Computed values

Compound & Symmetry & Method & Bulk modulus by the RPA [GPa] & measured \\
\hline
β-SnTe & - & the RPA on the bulk modulus (on r²SCAN's orbitals) & 48 & bulk modulus = 42 GPa (NaCl type, mean cation polyhedral modulus, equals crystal's by symmetry) \\
Ba$_2$ZnF$_6$ & I4/mmm & the RPA on the bulk modulus (on r²SCAN's orbitals) & 64.9 & - \\
InAl4Sb5 & Imm2 & the RPA on the bulk modulus (on r²SCAN's orbitals) & 54.7 & - \\
DyP & Fm-3m & the RPA on the bulk modulus (on r²SCAN's orbitals) & 93 & - \\
CdGa4As4S & R3m & the RPA on the bulk modulus (on r²SCAN's orbitals) & 71.7 & - \\
CdAl$_4$As$_4$S & R3m & the RPA on the bulk modulus (on r²SCAN's orbitals) & 72.1 & - \\
Zr$_4$AlC$_3$ & P6$_3$/mmc & the RPA on the bulk modulus (on r²SCAN's orbitals) & 167 & - \\
CuAlTe$_2$ & I$\bar{4}$2d & the RPA on the bulk modulus (on r²SCAN's orbitals) & 57 & - \\